DFT results

[DFT (r2SCAN)] Ge vacancy near the interface of coherently strained Si₀.₅Ge₀.₅ on a Si(001) substrate, in the Si₀.₅Ge₀.₅, 3.5 Å away from interface 1, site bonded to 2 germanium and 2 silicon atoms (remark: one site in one model; a nearby site is lower; a lower state of another sort isn't counted; the same calculation in HSE06 missed its lab check): ε(0/-1) − E_VBM, Si₀.₅Ge₀.₅ = 0.10 eV
[r²SCAN+rVV10] otherwise Br-covered Si(001) with a (2×1) reconstruction, reaction Ge2H6(g) → GeH3* + GeH3* (dissociative adsorption) at the two atoms of one dimer (bare Si and bare Si), 2.36 nm² surface cell: distance between Ge and Si at the transition state, the shorter of two bonds the reaction forms = 2.92 Å, distance between Ge and Si at the transition state, the longer of two bonds the reaction forms = 3.33 Å, d(Ge–Ge) at the TS (bond cleaved) = 2.57 Å, lower limit of the transition-state imaginary frequency = 40 cm^-1
[rev-vdW-DF2] CHOH adsorbed on Si-terminated ZrSi2(021) (axes c < a < b) (remark: this method missed its lab check): formation energy relative to CH₄(g), H₂O(g) and H₂(g) = 1.28 eV
[PBEsol at r²SCAN's lattice] monoclinic HfO₂, Ca_{Hf}-N_{O} associate, charge +1, at a 3-fold site of O, C1 symmetry, local vibrational mode: the only one, mainly a stretch of O-N (remark: its lab check passed, but had no case like this): harmonic vibrational frequency = 1359 cm^-1
[DFT (r2SCAN)] amorphous In-Ga-Zn oxide (In:Ga:Zn = 1:3:2), O atom (bonded to 2 In and 2 Ga; 2.89 Å from the defect) at an O vacancy holding one H (charge -1; as H on metal; the missing O was bonded to 1 In, 1 Ga and 2 Zn; nearest metals Zn at 1.4 Å, Ga at 1.6 Å, Zn at 2.3 Å, In at 2.4 Å and Ga at 3.4 Å) (remark: such values missed their lab check; a learned potential made the glass; it may ionize in a larger cell; metals trap two of the electrons, and in HSE06 such forms are almost never as stable as charge +1): ¹⁷O NMR quadrupolar coupling parameter C_Q = 1.66 MHz, asymmetry parameter η of the electric field gradient tensor = 0.33
[LAK on r²SCAN geometries] amorphous In-Ga-Zn oxide (In:Ga:Zn = 1:3:6), O atom (bonded to 4 Zn; 2.95 Å from the defect) at an O vacancy holding one H (charge +1; as H on metal; the missing O was bonded to 1 Ga and 2 Zn; nearest metals Ga at 1.8 Å, Zn at 1.9 Å, Zn at 2.3 Å, Zn at 2.6 Å and Ga at 3.3 Å) (remark: such values missed their lab check; a learned potential made the glass): ¹⁷O NMR quadrupolar coupling parameter C_Q = 2.31 MHz
[LAK on r²SCAN geometries] a-InGaZnO (In:Ga:Zn = 10:1:1), In atom (bonded to 4 O and 1 H; to 5 O without the defect; 2.23 Å from the defect) at an O vacancy holding two H (charge +2; as one H on metal and a hydroxyl; the missing O was bonded to 2 In, 1 Ga and 1 Zn; nearest metals In at 2.1 Å, Zn at 2.2 Å, In at 2.2 Å, Ga at 2.4 Å and Ga at 3.7 Å) (remark: such values missed their lab check, which had only other elements; a learned potential made the glass): QCC C_Q for In-115 = 265 MHz
[HSE06 on r²SCAN geometries] amorphous InGaZnO4 of low density (4.75 g/cm³), O atom (bonded to 2 In and 1 Ga; 2.55 Å from the defect) at an O vacancy (charge +2; the missing O was bonded to 2 In and 1 Ga; nearest metals In at 2.2 Å, Ga at 2.3 Å, Zn at 2.8 Å and In at 3.3 Å) (remark: such values missed their lab check; a learned potential made the glass; includes a lasting rearrangement of the glass): ¹⁷O NMR quadrupolar coupling parameter C_Q = 6.54 MHz
[optB88-vdW//rev-vdW-DF2] surface reaction cyclo[CH(SiI₃)CHCHCHCH](ads) → cyclo[CH(SiI₂)CHCHCHCH](ads) + I(ads) on CoSi(100) with mixed Co/Si termination (remark: not checked against measurements; a bond is so stretched that an adsorbate may be little more than its pieces): ΔE of reaction with adsorbates at infinite separation = -1.81 eV
[a collision-limit estimate on ωB97M(2)//PBE0-D3(BJ)] gas-phase reaction SnCl2(PMe3) → SnCl2 + PMe3 (remark: not checked against measurements): log10 of an upper bound on the high-pressure rate constant in s⁻¹ at 200 °C = 6.5, log10 of an upper bound on the high-pressure rate constant in s⁻¹ at 300 °C = 8.6, log10 of an upper bound on the high-pressure rate constant in s⁻¹ at 400 °C = 10.0
[PBEsol on r²SCAN+rVV10 geometries] substitutional Y on the Zr site with a paired O vacancy at the 180° domain boundary on the (010) plane in polar Pca2₁ ZrO₂, wall without tetragonal-mode reversal or polar-layer shift, moving with O kept inside its metal tetrahedron, one q = +1 complex per 54 Å² of wall, located at (0, 0, 0) and (-0.25, -0.25, 0.25) in the non-polar parent cell, 3-fold O site (remark: not checked against measurements): pristine-wall migration barrier for the same area of wall = 0.098 eV
[transition-state theory on RPBE//r²SCAN+rVV10] hydrogen-covered germanium (110) surface, reaction Ge2H6(g) + H* → GeH3* + GeH4(g) (exchange with a surface group; the molecule's Ge atom gives one of its own H atoms to the leaving group, and takes the surface's) at a surface Ge atom, 1.36 nm² surface cell (remark: not checked against measurements): lg(r/s⁻¹) per free surface site, gas → TS, 1 Torr, 300 °C = -10.9, lg(r/s⁻¹) per free surface site, gas → TS, 1 Torr, 400 °C = -8.8, lg(r/s⁻¹) per free surface site, gas → TS, 1 Torr, 500 °C = -7.2
[r²SCAN+rVV10] parallel-plate capacitor of wurtzite-type AlN(0001) with both Ta(110) plates grounded, 8 cation planes thick, bcc Ta strained to fit the film, abrupt single-domain model, planes counted from the interface that the polarization points away from (remark: not checked against measurements): mean net Bader charge on the cations of cation layer 1 = 2.39 e, mean net Bader charge on the cations of cation layer 2 = 2.40 e, mean net Bader charge on the cations of cation layer 3 = 2.40 e, mean net Bader charge on the cations of cation layer 4 = 2.40 e, mean net Bader charge on the cations of cation layer 5 = 2.40 e, mean net Bader charge on the cations of cation layer 6 = 2.40 e
[binary-encounter-Bethe (BEB) theory on Hartree-Fock orbitals with an ωB97M-V threshold] gaseous MoHCl4, name: tetrachlorohydridomolybdenum (remark: not checked against measurements; Hartree-Fock's electronic state may differ from DFT's): electron-impact TICS at 10 eV = 0.0664 Å², electron-impact TICS at 12 eV = 0.221 Å², electron-impact TICS at 15 eV = 1.46 Å², electron-impact TICS at 20 eV = 5.44 Å², electron-impact TICS at 30 eV = 10.8 Å², electron-impact TICS at 50 eV = 15.2 Å²
[HSE06-D3//r²SCAN+rVV10] NH₃ on the bare InAs(110) surface, undissociated, 0.64 molecules/nm² (remark: the same calculation in r2SCAN+rVV10 missed its lab check): energy of adsorption, negative when adsorption is favorable = -1.17 eV
[RPBE//rev-vdW-DF2] CpH/Ir(111) (remark: the same calculation in rev-vdW-DF2 missed its lab check on binding energies): harmonic free energy of adsorption at 10 Pa and 200 °C = 0.44 eV, harmonic free energy of adsorption at 10 Pa and 300 °C = 0.74 eV, harmonic free energy of adsorption at 10 Pa and 400 °C = 1.03 eV
[ωB97M-V//ωB97X-D3(BJ)] gas-phase dissociation Ge(SiMe3)Cl3⁺ → Ge(SiMe3)Cl2⁺ + Cl (remark: not checked against measurements): ΔE of dissociation at 0 K = 1.70 eV
[r²SCAN+rVV10] otherwise H-covered Si(001) with a (2×1) reconstruction, reaction CH3* + H* → CH4(g) (recombinative desorption) at facing atoms of two dimer rows (Ge-CH3 and Ge-H), 2.36 nm² surface cell (remark: not checked against measurements; a state with two lone dangling bonds may have a lower, spin-polarized form): reaction energy with products at infinite separation = 1.36 eV, pre-desorption reaction energy (to adsorbed products) = 1.22 eV, E_des of the gaseous product = 0.14 eV
[ωB97M-V/C-PCM//B3LYP-D4] water-induced Ge–Ge bond scission in the GeH(GeH₃)(OH)-GeH₃ cluster model of germanium in aqueous solution, alternative direct route with no adduct rather than the lowest route found, in neat water with 3 additional explicit waters (remark: this method missed its lab check; the vibrations don't confirm a saddle; ωB97M-V's barriers for Ge and SiGe are far above those from measured etch rates): Gibbs energy of activation at 25 °C taken as the largest increase from the reactants or any preceding minimum = 154.1 kJ/mol
[DFT (r2SCAN)] glassy Ga₂O₃, Ga atom (with a share of the trapped electrons; neighbours O at 1.84, 1.94 and 1.95 Å; nearest metal Ga at 2.49 Å; 1.6 Å from the defect) at an O vacancy (charge 0; the missing O was bonded to 3 Ga; nearest metals Ga at 1.6 Å, Ga at 1.6 Å, Ga at 1.9 Å, Ga at 3.4 Å and Ga at 3.5 Å) (remark: not checked against measurements; a learned potential made the glass; with the core hole its sign may differ): Ga 1s XPS binding energy shift (initial-state approximation) referenced to the mean of all Ga sites in the defect-free film = 0.57 eV, initial-state contribution to the Ga 1s binding energy shift, referenced to the same atom with no defect present = 0.20 eV
[DFT (PBEsol)] RhTe (P63/mmc): lattice parameter a = 4.0086 Å, c = 5.6022 Å; vs experiment: a = 3.99 Å (NiAs type)
[PBE0-D3(BJ)] gas-phase reaction AlH2(OSiMe3) → AlH2 + OSiMe3: r(Al-O), leaving ligand, reactant geometry = 1.676 Å, cumulative Wiberg-Mayer bond order of the leaving ligand to the remaining fragment = 0.82, relaxed force constant of the cleaved bond, before cleavage = 439 N/m, total Bader charge of the departing ligand in the reactant complex = -0.85 e, vertical electronic dissociation energy (unrelaxed fragments) = 554 kJ/mol
[r²SCAN + harmonic transition-state theory] ordinary oxygen site in the vicinity of the interface of amorphous SiO₂ on amorphous InGaZnO₄, 2.2 Å into the amorphous InGaZnO4 from interface 1, total charge +1, reaction: O-H → H on another O, sought towards the channel's middle (remark: one path at one site in one model; the products have a lower arrangement; only H's modes are counted; no tunnelling; not checked against measurements): reverse-rate isotope ratio, H over D, at T = 125 °C = 3.9, reverse-rate isotope ratio, H over D, at T = 400 °C = 2.4
[RPBE//rev-vdW-DF2] AlF₂I adsorbate on Al-terminated γ-TiAl (110) (remark: the same calculation in rev-vdW-DF2 missed its lab check on binding energies): harmonic free energy of adsorption at 10 Pa and 200 °C = -0.22 eV, harmonic free energy of adsorption at 10 Pa and 300 °C = 0.05 eV, harmonic free energy of adsorption at 10 Pa and 400 °C = 0.32 eV